{"compound": "Al₄NiPt₂Ir", "space_group": "Pmm2", "method": "DFT-PBE", "remark": "doubtful: it includes the strain energy of another functional's geometry", "energy of formation [eV/atom]": -0.8}